amorphous oxide with a metal composition of In:Ga:Zn = 2:1:3, O atom (neighbours Zn at 2.04 Å (which has 4 O), In at 2.19 Å (5 O), In at 2.22 Å (5 O), Zn at 2.27 Å (4 O); 3.88 Å from the defect) at interstitial H (charge -1; as H on metal; nearest metals In at 1.9 Å, In at 2.0 Å, In at 3.0 Å, Zn at 3.5 Å and Zn at 3.6 Å) by r2SCAN (remark: not checked against measurements; a learned potential made the glass; usually not the lowest form at this charge; includes a lasting rearrangement of the glass; without the cell's charged background, about 0.2 eV higher per unit of positive charge; with the core hole its sign may differ) → initial-state O 1s binding-energy shift (relative to its element's mean in the defect-free film) 0.58 eV, initial-state O 1s binding-energy shift (relative to the same atom without the defect) 0.34 eV
amorphous oxide with a metal composition of In:Ga:Zn = 2:3:1, O atom (bonded to 1 In and 2 Ga; 2.43 Å from the defect) at interstitial H (charge -1; as H on metal; nearest metals Ga at 1.7 Å, In at 1.9 Å, Ga at 2.8 Å, Ga at 3.0 Å and Ga at 3.0 Å) by r2SCAN (remark: not checked against measurements; a learned potential made the glass; usually not the lowest form at this charge; without the cell's charged background, about 0.2 eV higher per unit of positive charge; with the core hole its sign may differ) → initial-state O 1s binding-energy shift (relative to its element's mean in the defect-free film) 0.21 eV, initial-state O 1s binding-energy shift (relative to the same atom without the defect) 0.01 eV
amorphous oxide with a metal composition of In:Ga:Zn = 3:2:1, O atom (bonded to 2 In and 2 Ga; 2.34 Å from the defect) at an O vacancy holding one H (charge -1; as H on metal; the missing O was bonded to 1 In, 2 Ga and 1 Zn; nearest metals Ga at 1.8 Å, In at 1.9 Å, Ga at 2.3 Å, Zn at 2.3 Å and Ga at 3.5 Å) by r2SCAN (remark: not checked against measurements; a learned potential made the glass; metals trap two of the electrons, and in HSE06 such forms are almost never as stable as charge +1; without the cell's charged background, about 0.2 eV higher per unit of positive charge; with the core hole its sign may differ) → initial-state O 1s binding-energy shift (relative to its element's mean in the defect-free film) 0.74 eV, initial-state O 1s binding-energy shift (relative to the same atom without the defect) 0.12 eV
a-InZnO (In:Zn = 1:2), O atom (neighbours Zn at 1.97 Å (which has 4 O), Zn at 1.97 Å (5 O), In at 2.16 Å (5 O), In at 2.21 Å (5 O); 3.61 Å from the defect) at an O vacancy (charge +2; the missing O was bonded to 2 In and 2 Zn; nearest metals Zn at 2.1 Å, Zn at 2.3 Å, In at 2.4 Å, In at 2.4 Å and Zn at 2.8 Å) by r2SCAN (remark: not checked against measurements; a learned potential made the glass; includes a lasting rearrangement of the glass; without the cell's charged background, about 0.2 eV higher per unit of positive charge; with the core hole its sign may differ) → initial-state O 1s binding-energy shift (relative to its element's mean in the defect-free film) -0.15 eV, initial-state O 1s binding-energy shift (relative to the same atom without the defect) -0.58 eV
a-InGaZnO₄ cooled at a rate of 3 × 10¹² K/s, O atom (bonded to 2 In and 1 Ga; 3.99 Å from the defect) at an O vacancy with one H 3.7 Å away (charge -1; as H on metal; the missing O was bonded to 1 In, 1 Ga and 2 Zn; the metals nearest to the vacant site are Ga at 1.2 Å, Ga at 1.7 Å, Ga at 2.8 Å, Zn at 3.0 Å and In at 3.3 Å) by r2SCAN (remark: not checked against measurements; a learned potential made the glass; it may ionize in a larger cell; metals trap two of the electrons, and in HSE06 such forms are almost never as stable as charge +1; without the cell's charged background, about 0.2 eV higher per unit of positive charge; with the core hole its sign may differ) → initial-state O 1s binding-energy shift (relative to its element's mean in the defect-free film) -0.39 eV, initial-state O 1s binding-energy shift (relative to the same atom without the defect) 0.10 eV
amorphous oxide with a metal composition of In:Ga:Zn = 4:1:1, O atom (bonded to 3 In and 1 Zn; 2.73 Å from the defect) at an O vacancy holding one H (charge +1; as H on metal; the missing O was bonded to 3 In and 1 Zn; nearest metals In at 2.2 Å, In at 2.3 Å, Zn at 2.5 Å, In at 2.6 Å and Ga at 3.3 Å) by r2SCAN (remark: not checked against measurements; a learned potential made the glass; without the cell's charged background, about 0.2 eV higher per unit of positive charge; with the core hole its sign may differ) → initial-state O 1s binding-energy shift (relative to its element's mean in the defect-free film) 0.41 eV, initial-state O 1s binding-energy shift (relative to the same atom without the defect) 0.06 eV
amorphous oxide with a metal composition of In:Ga:Zn = 5:1:3, O atom (bonded to 1 In, 1 Ga and 2 Zn; 2.65 Å from the defect) at an O vacancy (charge 0; the missing O was bonded to 2 In and 2 Zn; nearest metals Zn at 1.5 Å, In at 1.9 Å, In at 2.0 Å, Zn at 2.9 Å and Zn at 3.5 Å) by r2SCAN (remark: not checked against measurements; a learned potential made the glass; the structure isn't a minimum in HSE06; with the core hole its sign may differ) → initial-state O 1s binding-energy shift (relative to its element's mean in the defect-free film) 0.00 eV, initial-state O 1s binding-energy shift (relative to the same atom without the defect) -0.02 eV
a-InGaO (In:Ga = 1:5), O atom (bonded to 3 Ga; 2.48 Å from the defect) at an O vacancy (charge +2; the missing O was bonded to 3 Ga; nearest metals Ga at 1.7 Å, Ga at 2.1 Å, Ga at 2.2 Å, Ga at 2.5 Å and Ga at 3.3 Å) by r2SCAN (remark: not checked against measurements; a learned potential made the glass; without the cell's charged background, about 0.2 eV higher per unit of positive charge; with the core hole its sign may differ) → initial-state O 1s binding-energy shift (relative to its element's mean in the defect-free film) -0.23 eV, initial-state O 1s binding-energy shift (relative to the same atom without the defect) -0.10 eV
a-InGaO (In:Ga = 2:1), O atom (bonded to 4 In; 4.00 Å from the defect) at interstitial H (charge +1; as a hydroxyl; nearest metals In at 2.4 Å, In at 2.4 Å, In at 3.0 Å, Ga at 3.1 Å and Ga at 3.1 Å) by r2SCAN (remark: not checked against measurements; a learned potential made the glass; without the cell's charged background, about 0.2 eV higher per unit of positive charge; with the core hole its sign may differ) → initial-state O 1s binding-energy shift (relative to its element's mean in the defect-free film) 0.31 eV, initial-state O 1s binding-energy shift (relative to the same atom without the defect) -0.03 eV
a-GaZnO (Ga:Zn = 1:5), O atom (of a hydroxyl; neighbours Ga at 1.85 Å (which has 4 O), Zn at 1.93 Å (4 O); H at 1.012 Å; 1.01 Å from the defect) at interstitial H (charge -1; as a hydroxyl; nearest metals Ga at 2.2 Å, Ga at 2.5 Å, Zn at 2.6 Å, Zn at 2.6 Å and Zn at 2.9 Å) by r2SCAN (remark: not checked against measurements; a learned potential made the glass; it may ionize in a larger cell; metals trap two of the electrons, and in HSE06 such forms are almost never as stable as charge +1; without the cell's charged background, about 0.2 eV higher per unit of positive charge; with the core hole its sign may differ) → initial-state O 1s binding-energy shift (relative to its element's mean in the defect-free film) 0.45 eV, initial-state O 1s binding-energy shift (relative to the same atom without the defect) 0.77 eV
a-InGaO (In:Ga = 1:2), O atom (bonded to 1 In and 2 Ga; 2.44 Å from the defect) at an O vacancy (charge 0; the missing O was bonded to 3 Ga; nearest metals Ga at 1.5 Å, In at 2.2 Å, Ga at 2.8 Å, Ga at 2.9 Å and Ga at 3.4 Å) by r2SCAN (remark: not checked against measurements; a learned potential made the glass; with the core hole its sign may differ) → initial-state O 1s binding-energy shift (relative to its element's mean in the defect-free film) -0.05 eV, initial-state O 1s binding-energy shift (relative to the same atom without the defect) 0.41 eV
amorphous oxide with a metal composition of In:Ga:Zn = 3:1:1, O atom (bonded to 3 In and 1 Zn; 3.14 Å from the defect) at an O vacancy (charge 0; the missing O was bonded to 3 In; nearest metals In at 1.7 Å, In at 1.9 Å, In at 2.0 Å, In at 3.6 Å and Zn at 3.7 Å) by r2SCAN (remark: not checked against measurements; a learned potential made the glass; with the core hole its sign may differ) → initial-state O 1s binding-energy shift (relative to its element's mean in the defect-free film) 0.41 eV, initial-state O 1s binding-energy shift (relative to the same atom without the defect) 0.03 eV